luzonite Ga3AlAs4 (P-43m, no. 215), lead incorporated on the aluminum sublattice, atomically ordered alloy
functional: hybrid DFT (HSE06)
remark: this method missed its lab check on levels
300 K emission peak width (FWHM) for capture of a VBM hole by the 0 charge state: 0.24 eV

InAl3P4 (P-43m, no. 215), sodium incorporated on the indium sublattice, atomically ordered alloy
functional: hybrid DFT (HSE06)
PL band width W(300 K) for electron capture by the -1 state: 0.32 eV

MgZn7Se8 (F-43m, no. 216), phosphorus incorporated on the zinc sublattice, ordered alloy, 24g, Se×4 at 2.46 Å on average
functional: DD-RSH-CAM
300 K emission peak width (FWHM) for capture of a VBM hole by the 0 charge state: 0.54 eV

rhombohedral LaAlO3, titanium incorporated on the lanthanum sublattice
functional: DD-RSH-CAM
remark: this method missed its lab check on levels
PL band width W(300 K) for electron capture by the +1 state: 0.83 eV

ZnTe (F-43m, no. 216), bismuth incorporated on the tellurium sublattice
functional: DD-RSH-CAM
remark: this method missed its lab check on levels
PL band width W(300 K) for electron capture by the 0 state: 0.31 eV

ZrSiO4 (I41/amd, no. 141), gold incorporated on the zirconium sublattice
functional: hybrid DFT (HSE06)
PL band width W(300 K) for electron capture by the -1 state: 0.80 eV

ScAl7N8 (Cm, no. 8), rhenium incorporated on the aluminum sublattice, ordered alloy, Wyckoff position 2a, coordinated by 4 N at an average distance of 1.91 Å
functional: DD-RSH-CAM
PL band width W(300 K) for electron capture by the +2 state: 0.60 eV

MgAl2O4 spinel (Fd-3m, no. 227), interstitial iron
functional: hybrid DFT (HSE06)
remark: a lower state may be missing; this method missed its lab check on levels
300 K emission peak width (FWHM) for capture of a VBM hole by the +1 charge state: 0.79 eV